Simulation summary

When a (101̄6) slab of Sc₃Hf₂B₄N₃ (P6₃mc, No. 186) is calculated with r2SCAN, the surface energy σ is 2.7 J/m^2. When the (100) surface of LuZr3N4 (Pm-3m) is calculated with r2SCAN, the surface energy σ is 1.5 J/m^2. We ran r2SCAN+rVV10 on a (100) slab of K₂In₂GeSe₆ (Cc, No. 9) (remark: may be polar) and found that its surface energy σ is 0.4 J/m^2. We ran r2SCAN on the (001) surface of Ni3Nb7O20 (P-1) and found that its surface energy σ is 1.2 J/m^2. When a (100) slab of La₄Si₂O₈NF (P2₁, No. 4) is calculated with r2SCAN, the surface energy σ is 1.0 J/m^2. We ran r2SCAN+U on a (101̄7) slab of Mn₂CrSbO₆ (R32, No. 155) and found that its surface energy σ is 1.1 J/m^2. We ran r2SCAN on a (0001) slab of Ti₁₃W₄N₁₉ (P3̄m1, No. 164) and found that its surface energy σ is 0.1 J/m^2. When the (101) surface of LiHTeO4 (Pc) is calculated with r2SCAN+rVV10 (remark: may be polar), the surface energy σ is 0.8 J/m^2. We ran r2SCAN on a (010) slab of SrRhAl₂ (Cmcm, No. 63) and found that its surface energy σ is 0.8 J/m^2. When a (101) slab of HfSb₂ (hafnium diantimonide) (P4/nmm, No. 129) is calculated with r2SCAN+rVV10, the surface energy σ is 0.9 J/m^2. When a (112̄0) slab of Be₆TeS₅ (P3m1, No. 156) is calculated with r2SCAN, the surface energy σ is 0.3 J/m^2. When the (01-11) surface of Pt3CuAg2 (P-3m1) is calculated with r2SCAN+rVV10, the surface energy σ is 1.9 J/m^2. We ran r2SCAN on a (110) slab of Mg₂FeIr₅B₂ (P4/mbm, No. 127) and found that its surface energy σ is 2.2 J/m^2. When a (101̄) slab of Ba₄Sr₄Ca₄H₅F₁₉ (C2, No. 5) is calculated with r2SCAN, the surface energy σ is 0.6 J/m^2. When the (112) surface of Mg2RhPt2 (I4/mmm) is calculated with PBEsol, the surface energy σ is 1.8 J/m^2. When a (001) slab of AcRhSi₃ (C2/m, No. 12) is calculated with r2SCAN, the surface energy σ is 1.1 J/m^2.